First-principles data

Compound, Space group, System, Theory, Result
SrCa2P2, P-3m1, "(10-11) surface, ending in Ca over P", r2SCAN+rVV10, "shift of the outer Ca atoms toward the vacuum, relative to the slab midplane -0.06 Å"
BaSi₇N₁₀ (10-1), Pc, "outermost layer half a layer of Si, subsurface N, from the bulk band edges", r2SCAN, VBM depth below vacuum 6.54 eV
GaRh₄Sr₂Sb₃ (101), P-4m2, "outermost layer half a layer of Sr, subsurface RhSb and, on the other side, outermost layer half a layer of Sr, subsurface RhGa", r2SCAN, "mean specific surface energy 0.99 J/m2; average of the principal surface stresses (mean of both faces, tension positive) 1.3 N/m"
Ir₄Ca₃Si₄ (110), I-43m, "outermost layer half a layer of Ca, subsurface Si", r2SCAN, "shift of the outer Ca atoms toward the vacuum, relative to the slab midplane -0.28 Å"